DFT results

According to PBE+D3(BJ), S4TiZr (P-3m1, trigonal) has a Voigt–Reuss–Hill shear modulus of 30.89 GPa, a Young's modulus E in the Hill approximation of 74.05 GPa, a C11 of 141.7 GPa, a C12 of 27.52 GPa, a C13 of 8.32 GPa and a C33 of 49.54 GPa.
At the DFT-PBE level, LaNaO6Zr2 (P4/mmm, tetragonal) (at a pressure of 4 GPa) shows a computed minimum direct band gap of 3.386 eV.